{"compound": "SrAuZnGa", "space_group": "R3m", "method": "GGA-PBEsol", "bulk modulus [GPa]": 55}
{"compound": "ordered Ba0.5Sr0.5ZnO2", "space_group": "Pmn2_1, #31", "method": "rigid-ion Morse (force field)", "bulk modulus [GPa]": 91}
{"compound": "Ti3VCN", "space_group": "Imm2, #44", "method": "MACE-MPA-0 (machine-learned potential)", "bulk modulus [GPa]": 176}
{"compound": "Ti4RuPd", "space_group": "P4/mmm, #123", "method": "GGA-PBEsol", "bulk modulus [GPa]": 167}
{"compound": "IrNiCuAl3", "space_group": "P4mm, #99", "method": "MACE-MPA-0 (machine-learned potential)", "bulk modulus [GPa]": 179}
{"compound": "Rb2CaMgF6", "space_group": "Fm-3m", "method": "GGA-PBEsol", "bulk modulus [GPa]": 62}
{"compound": "HgSn4Se5", "space_group": "I4/m, #87", "method": "GGA-PBEsol", "bulk modulus [GPa]": 57}
{"compound": "TiTaV2Ge2", "space_group": "P4mm, #99", "method": "HSE", "bulk modulus [GPa]": 191}
{"compound": "Ta3Mg", "space_group": "P4/mmm, #123", "method": "HSE", "bulk modulus [GPa]": 113}
{"compound": "BaInAlGe2", "space_group": "P3m1, #156", "method": "HSE", "bulk modulus [GPa]": 51}
{"compound": "ordered Al0.75Ga0.25As0.25Sb0.75", "space_group": "Pmm2, #25", "method": "GGA-PBEsol", "bulk modulus [GPa]": 56}
{"compound": "Hf3NbNi2", "space_group": "Fmm2, #42", "method": "GGA-PBEsol", "bulk modulus [GPa]": 158}